Computed values

* rubidium magnesium cadmium fluoride (Rb2MgCdF6) (Fm-3m), neutral rubidium vacancy defect (v_Rb), 30-atom supercell, referenced to the pure elements: DFT-r2SCAN formation energy E_f 7.19 eV
* Y8CP3Se3 (R-3m), neutral carbon interstitial (C_i), 30 atoms per supercell: DFT-r2SCAN DOS near EF (about ±0.4 eV) 0.396 states/eV per atom
* Ba2HgO2Br2 (C2/m), (010) surface, 6.4 Å film: mBEEF ionisation energy 5.34 eV
* θ-Al2O3 (C2/m), (001)-oriented surface, 10.9 Å thick: HSE06@PBE calculated min. direct gap 4.700 eV [observed: bulk Al2O3 (corundum, R-3c): band gap 9.1 eV (300 K, normal-incidence specular reflectance)]